First-principles data

| crystal | space group | method | result |
|---|---|---|---|
| ScHf2Sb | Cmcm, orthorhombic | DFT-r2SCAN | ρ 9.46 g/cm^3; decomposition energy (negative if stable) -36 meV per atom; density of states at the Fermi level 0.752 per eV per atom |
| MgSnO3 | Pbca, orthorhombic | DFT-r2SCAN | ρ 4.92 g/cm^3; decomposition energy (negative if stable) 203 meV per atom; cohesive energy 4.81 eV/atom |
| YMoN3 | Pna21, orthorhombic | r2SCAN+rVV10 | ρ 6.25 g/cm^3; decomposition energy (negative if stable) 14 meV per atom; cohesive energy 6.09 eV/atom |
| NaEr4Ge4 | Pnma, orthorhombic | DFT-r2SCAN | ρ 8.08 g/cm^3; decomposition energy (negative if stable) 3 meV per atom; density of states at the Fermi level 0.38 per eV per atom |